First-principles data

With LAK on r²SCAN geometries, we obtain for a Zn atom (bonded to 4 O; 2.62 Å from the defect) at interstitial H (charge -1; as a hydroxyl; nearest metals In at 2.4 Å, In at 2.6 Å, Zn at 2.6 Å, In at 2.6 Å and In at 3.3 Å) in amorphous In-Ga-Zn oxide (In:Ga:Zn = 2:1:1) (remark: such values missed their lab check; a learned potential made the glass; it may ionize in a larger cell; metals trap two of the electrons, and in HSE06 such forms are almost never as stable as charge +1; the sign means little, as η is near 1) a nuclear quadrupole coupling constant C_Q of ⁶⁷Zn of -17.1 MHz.
Calculations on a Zn atom (bonded to 4 O at 1.85 to 2.17 Å) in amorphous InGaZnO4 (defect-free, quenched sample 7) with r2SCAN (remark: such values missed their lab check; a learned potential made the glass; the sign means little, as η is near 1) yield a nuclear quadrupole coupling constant C_Q of ⁶⁷Zn of -35.6 MHz and a quadrupolar asymmetry of 0.92.
Calculations on a Zn atom (bonded to 4 O at 1.92 to 2.05 Å) in amorphous oxide with a metal composition of In:Ga:Zn = 2:1:2 (pristine structure from quench run 1) with LAK on r²SCAN geometries (remark: such values missed their lab check; a learned potential made the glass) yield a nuclear quadrupole coupling constant C_Q of ⁶⁷Zn of 20.0 MHz.
With r2SCAN, we obtain for a Zn atom (bonded to 6 O; 3.91 Å from the defect) at an O vacancy holding one H (charge -1; as H on metal; the missing O was bonded to 1 In and 2 Zn; nearest metals Zn at 1.6 Å, Zn at 1.9 Å, In at 2.0 Å, Zn at 3.0 Å and Zn at 3.1 Å) in amorphous oxide with a metal composition of In:Ga:Zn = 1:1:2 (remark: such values missed their lab check; a learned potential made the glass; it may ionize in a larger cell; metals trap two of the electrons, and in HSE06 such forms are almost never as stable as charge +1) a nuclear quadrupole coupling constant C_Q of ⁶⁷Zn of -16.5 MHz and a quadrupolar asymmetry of 0.37.
With HSE06 on r²SCAN geometries, we obtain for a Zn atom (bonded to 5 O; 3.91 Å from the defect) at an O vacancy (charge 0; the missing O was bonded to 1 In, 1 Ga and 2 Zn; nearest metals Ga at 1.7 Å, Zn at 1.9 Å, Zn at 2.0 Å, In at 2.9 Å and Ga at 3.2 Å) in amorphous oxide with a metal composition of In:Ga:Zn = 4:2:3 (remark: such values missed their lab check; a learned potential made the glass) a nuclear quadrupole coupling constant C_Q of ⁶⁷Zn of 7.1 MHz.
With r²SCAN with semicore states, we obtain for a Zn atom (bonded to 4 O at 1.93 to 2.21 Å) in amorphous Ga-Zn oxide (Ga:Zn = 1:1) (defect-free, quenched sample 1) (remark: such values missed their lab check; a learned potential made the glass; the sign means little, as η is near 1) a nuclear quadrupole coupling constant C_Q of ⁶⁷Zn of 31.1 MHz.
With HSE06 on r²SCAN geometries, we obtain for a Zn atom (bonded to 4 O; 3.96 Å from the defect) at an O vacancy holding one H (charge -1; as H on metal; the missing O was bonded to 2 Ga and 1 Zn; nearest metals Ga at 1.6 Å, Ga at 1.7 Å, Zn at 2.1 Å, Zn at 2.6 Å and Zn at 3.5 Å) in gallium zinc oxide (amorphous, 1 Ga per 2 Zn) (remark: such values missed their lab check; a learned potential made the glass; metals trap two of the electrons, and in HSE06 such forms are almost never as stable as charge +1) a nuclear quadrupole coupling constant C_Q of ⁶⁷Zn of 33.7 MHz.
Calculations on a Zn atom (bonded to 5 O; 3.75 Å from the defect) at an O vacancy (charge 0; the missing O was bonded to 3 Ga; nearest metals Ga at 1.6 Å, Ga at 1.7 Å, Ga at 2.4 Å, Ga at 2.8 Å and Zn at 3.1 Å) in gallium zinc oxide (amorphous, 2 Ga per 1 Zn) with HSE06 on r²SCAN geometries (remark: such values missed their lab check; a learned potential made the glass; includes a lasting rearrangement of the glass) yield a nuclear quadrupole coupling constant C_Q of ⁶⁷Zn of 28.9 MHz.
With LAK on r²SCAN geometries, we obtain for a Zn atom (neighbours O at 1.81, 1.86 and 1.98 Å; nearest metal Zn at 2.86 Å; 2.28 Å from the defect) at an O vacancy (charge +2; the missing O was bonded to 1 In and 3 Zn; nearest metals Zn at 2.0 Å, Zn at 2.0 Å, Zn at 2.3 Å, In at 2.7 Å and In at 3.3 Å) in amorphous In-Zn oxide (In:Zn = 2:1) (remark: such values missed their lab check; a learned potential made the glass) a nuclear quadrupole coupling constant C_Q of ⁶⁷Zn of 51.2 MHz and a quadrupolar asymmetry of 0.74.
Calculations on a Zn atom (bonded to 5 O at 1.90 to 2.30 Å) in amorphous oxide with a metal composition of In:Ga:Zn = 1:2:1 (pristine structure from quench run 2) with HSE06 on r²SCAN geometries (remark: such values missed their lab check; a learned potential made the glass) yield a nuclear quadrupole coupling constant C_Q of ⁶⁷Zn of -28.9 MHz.
With r2SCAN, we obtain for a Zn atom (with a share of the trapped electrons; neighbours O at 1.93, 1.94 and 2.04 Å; nearest metal In at 2.82 Å; 1.92 Å from the defect) at an O vacancy (charge 0; the missing O was bonded to 3 In and 1 Zn; nearest metals Zn at 1.9 Å, In at 2.1 Å, In at 2.2 Å, In at 2.7 Å and Zn at 3.3 Å) in amorphous In-Zn oxide (In:Zn = 1:1) (remark: such values missed their lab check; a learned potential made the glass; the structure isn't a minimum in HSE06; it may ionize in a larger cell) a nuclear quadrupole coupling constant C_Q of ⁶⁷Zn of 30.3 MHz and a quadrupolar asymmetry of 0.36.
With r2SCAN, we obtain for a Zn atom (bonded to 4 O; 3.47 Å from the defect) at an O vacancy holding one H (charge +1; as H on metal; the missing O was bonded to 1 In and 3 Zn; nearest metals Zn at 1.7 Å, In at 2.1 Å, Zn at 2.2 Å, Zn at 2.5 Å and Zn at 3.1 Å) in indium zinc oxide (amorphous, 1 In per 3 Zn) (remark: such values missed their lab check; a learned potential made the glass) a nuclear quadrupole coupling constant C_Q of ⁶⁷Zn of -17.6 MHz and a quadrupolar asymmetry of 0.56.
Calculations on a Zn atom (bonded to 4 O; 3.99 Å from the defect) at interstitial H (charge -1; as a hydroxyl; nearest metals Ga at 2.4 Å, Ga at 2.5 Å, Zn at 2.6 Å, Zn at 2.7 Å and In at 2.8 Å) in amorphous oxide with a metal composition of In:Ga:Zn = 1:3:2 with LAK on r²SCAN geometries (remark: such values missed their lab check; a learned potential made the glass; metals trap two of the electrons, and in HSE06 such forms are almost never as stable as charge +1) yield a nuclear quadrupole coupling constant C_Q of ⁶⁷Zn of 24.1 MHz.
With r2SCAN, we obtain for a Zn atom (bonded to 4 O; 2.41 Å from the defect) at an O vacancy (charge +2; the missing O was bonded to 1 In and 3 Zn; nearest metals In at 2.3 Å, Zn at 2.4 Å, Zn at 2.5 Å, Zn at 2.7 Å and Zn at 3.3 Å) in indium zinc oxide (amorphous, 1 In per 2 Zn) (remark: such values missed their lab check; a learned potential made the glass) a nuclear quadrupole coupling constant C_Q of ⁶⁷Zn of 16.0 MHz and a quadrupolar asymmetry of 0.34.
Calculations on a Zn atom (bonded to 3 O; 1.90 Å from the defect) at an O vacancy (charge 0; the missing O was bonded to 4 Zn; nearest metals Zn at 1.4 Å, Zn at 1.9 Å, Zn at 1.9 Å, Ga at 3.3 Å and Zn at 3.5 Å) in gallium zinc oxide (amorphous, 1 Ga per 5 Zn) with HSE06 on r²SCAN geometries (remark: such values missed their lab check; a learned potential made the glass) yield a nuclear quadrupole coupling constant C_Q of ⁶⁷Zn of 27.0 MHz.
With LAK on r²SCAN geometries, we obtain for a Zn atom (bonded to 5 O at 2.03 to 2.16 Å) in indium zinc oxide (amorphous, 5 In per 1 Zn) (pristine structure from quench run 2) (remark: such values missed their lab check; a learned potential made the glass) a nuclear quadrupole coupling constant C_Q of ⁶⁷Zn of 22.8 MHz.
With HSE06 on r²SCAN geometries, we obtain for a Zn atom (bonded to 4 O; 2.66 Å from the defect) at interstitial H (charge -1; as a hydroxyl; nearest metals In at 2.5 Å, Zn at 2.7 Å, Zn at 2.7 Å, Zn at 2.7 Å and Zn at 2.7 Å) in amorphous In-Ga-Zn oxide (In:Ga:Zn = 1:1:4) (remark: such values missed their lab check; a learned potential made the glass; metals trap two of the electrons, and in HSE06 such forms are almost never as stable as charge +1; includes a lasting rearrangement of the glass; the sign means little, as η is near 1) a nuclear quadrupole coupling constant C_Q of ⁶⁷Zn of -23.4 MHz.
With r2SCAN, we obtain for a Zn atom (bonded to 4 O; 3.46 Å from the defect) at an O vacancy holding two H (charge +2; as one H on metal and a hydroxyl; the missing O was bonded to 1 Ga and 3 Zn; nearest metals Ga at 1.7 Å, Zn at 2.0 Å, Zn at 2.1 Å, Zn at 2.4 Å and Ga at 3.3 Å) in amorphous oxide with a metal composition of In:Ga:Zn = 1:3:6 (remark: such values missed their lab check; a learned potential made the glass; includes a lasting rearrangement of the glass) a nuclear quadrupole coupling constant C_Q of ⁶⁷Zn of 18.4 MHz and a quadrupolar asymmetry of 0.35.
Calculations on a Zn atom (bonded to 4 O; to 5 O without the defect; 3.80 Å from the defect) at an O vacancy (charge 0; the missing O was bonded to 3 Ga; nearest metals Ga at 1.6 Å, Ga at 1.6 Å, Ga at 2.3 Å, Ga at 3.3 Å and Ga at 3.7 Å) in gallium zinc oxide (amorphous, 5 Ga per 1 Zn) with HSE06 on r²SCAN geometries (remark: such values missed their lab check; a learned potential made the glass; the sign means little, as η is near 1) yield a nuclear quadrupole coupling constant C_Q of ⁶⁷Zn of -28.3 MHz.
Calculations on a Zn atom (bonded to 5 O; 3.61 Å from the defect) at an O vacancy holding one H (charge -1; as H on metal; the missing O was bonded to 3 In and 1 Ga; nearest metals Ga at 2.0 Å, In at 2.3 Å, In at 2.3 Å, In at 2.8 Å and Zn at 3.5 Å) in amorphous oxide with a metal composition of In:Ga:Zn = 3:2:1 with LAK on r²SCAN geometries (remark: such values missed their lab check; a learned potential made the glass; it may ionize in a larger cell; metals trap two of the electrons, and in HSE06 such forms are almost never as stable as charge +1; includes a lasting rearrangement of the glass) yield a nuclear quadrupole coupling constant C_Q of ⁶⁷Zn of 29.7 MHz.
With LAK on r²SCAN geometries, we obtain for a Zn atom (neighbours O at 1.98, 2.01, 2.03 and 2.03 Å; nearest metal Zn at 2.90 Å; 1.84 Å from the defect) at an O vacancy (charge +2; the missing O was bonded to 1 In, 1 Ga and 2 Zn; nearest metals Zn at 1.8 Å, In at 2.1 Å, Zn at 2.5 Å, Ga at 2.7 Å and Zn at 3.1 Å) in amorphous oxide with a metal composition of In:Ga:Zn = 2:1:3 (remark: such values missed their lab check; a learned potential made the glass; includes a lasting rearrangement of the glass) a nuclear quadrupole coupling constant C_Q of ⁶⁷Zn of 17.5 MHz and a quadrupolar asymmetry of 0.57.
With LAK on r²SCAN geometries, we obtain for a Zn atom (bonded to 5 O; 2.70 Å from the defect) at interstitial H (charge -1; as a hydroxyl; nearest metals In at 2.5 Å, In at 2.6 Å, Zn at 2.6 Å, Zn at 2.7 Å and In at 2.9 Å) in amorphous oxide with a metal composition of In:Ga:Zn = 5:1:6 (remark: such values missed their lab check; a learned potential made the glass; it may ionize in a larger cell; metals trap two of the electrons, and in HSE06 such forms are almost never as stable as charge +1; includes a lasting rearrangement of the glass) a nuclear quadrupole coupling constant C_Q of ⁶⁷Zn of -14.4 MHz.
With r2SCAN, we obtain for a Zn atom (bonded to 4 O; 3.61 Å from the defect) at interstitial H (charge -1; as H on metal; nearest metals Zn at 1.6 Å, Zn at 1.7 Å, Zn at 2.7 Å, Zn at 2.8 Å and In at 2.8 Å) in amorphous In-Zn oxide (In:Zn = 1:5) (remark: such values missed their lab check; a learned potential made the glass; usually not the lowest form at this charge) a nuclear quadrupole coupling constant C_Q of ⁶⁷Zn of 24.5 MHz and a quadrupolar asymmetry of 0.88.
With LAK on r²SCAN geometries, we obtain for a Zn atom (bonded to 4 O; 3.64 Å from the defect) at an O vacancy holding one H (charge -1; as H on metal; the missing O was bonded to 3 In and 1 Zn; nearest metals In at 1.9 Å, Zn at 2.3 Å, In at 2.3 Å, In at 2.5 Å and In at 3.7 Å) in amorphous In-Ga-Zn oxide (In:Ga:Zn = 5:1:3) (remark: such values missed their lab check; a learned potential made the glass; it may ionize in a larger cell; metals trap two of the electrons, and in HSE06 such forms are almost never as stable as charge +1) a nuclear quadrupole coupling constant C_Q of ⁶⁷Zn of 21.8 MHz.